Within r2SCAN meta-GGA, HgMgTe2 (No. 122) is found to have an a-axis length of 6.501 angstrom and a lattice constant c of 13.10 angstrom. A (101)-cut slab of Al3Nb5 (about 11 Å thick) was studied in DFT (PBEsol), where its a-axis length equals 10.35 angstrom, its unit-cell parameter b equals 11.51 angstrom, its ⟨dNN⟩ equals 2.660 angstrom and its thickness between the outermost atoms equals 9.539 angstrom. Au2GaLaZn (No. 22) was studied in r2SCAN meta-GGA, where its a-axis length equals 6.142 angstrom, its unit-cell parameter b equals 6.187 angstrom, its lattice constant c equals 11.06 angstrom, its ρ equals 10.56 g/cm³, its ⟨dNN⟩ equals 2.743 angstrom and its average distance d_avg from Ga to the 4 nearest atoms equals 2.588 angstrom. An Al dopant on a Fe site (next to 8 Fe) in Fe9Ni2Pt (No. 123) (1 in 18) was studied in DFT (PBEsol), where its a-axis length equals 3.540 angstrom, its lattice constant c equals 10.83 angstrom, its doped-site bond distance d_avg, averaged over the 8 nearest neighbours equals 2.515 angstrom and its per-atom volume change ΔV/V0 equals -2.200 %. Ga5N2P3 (No. 44) was studied in HSE06 hybrid DFT, where its a-axis length equals 3.583 angstrom, its unit-cell parameter b equals 18.24 angstrom, its lattice constant c equals 4.991 angstrom, its ρ equals 4.781 g/cm³, its ⟨dNN⟩ equals 2.106 angstrom and its minimum interatomic distance equals 1.975 angstrom. Within r2SCAN meta-GGA, a Mn dopant on a Ni site in Ga3Ni2Ru (No. 123) (1 in 8) is found to have an a-axis length of 3.017 angstrom, a lattice constant c of 8.359 angstrom, a doped-site bond distance d_avg, averaged over the 14 nearest neighbours of 2.724 angstrom and a per-atom volume change ΔV/V0 of 1.346 %. Within r2SCAN meta-GGA, Zn substituting for Al in In5AlAs6 (C2) (1 in 4) is found to have an a-axis length of 6.036 angstrom, a unit-cell parameter b of 18.07 angstrom, a lattice constant c of 6.028 angstrom, a doped-site bond distance d_avg, averaged over the 4 nearest neighbours of 2.474 angstrom and a per-atom volume change ΔV/V0 of -0.095 %. BaCaCdPAs (Cmc21) was studied in HSE06 hybrid DFT, where its a-axis length equals 4.399 angstrom, its unit-cell parameter b equals 17.46 angstrom, its lattice constant c equals 7.211 angstrom, its ρ equals 4.746 g/cm³, its ⟨dNN⟩ equals 2.831 angstrom and its minimum interatomic distance equals 2.627 angstrom.